Within DD-PBE0 on HSE06 geometries, Ti on In's site next to Zn on In's site in bixbyite In2O3 (Ia-3) (charge +1, spin 1/2, on the In site with 6 O at a mean 2.19 Å and the In site with 6 O at a mean 2.19 Å, about C1 symmetry, nucleus: In with 6 O at 2.15 to 2.26 Å, 2.26 Å from the atom with the most spin) (remark: a lower, rearranged state exists) is found to have a quadrupole coupling eQVzz/h of ¹¹⁵In of 169 MHz and a net spin on the atom (in its Voronoi cell) of -0.005 electrons.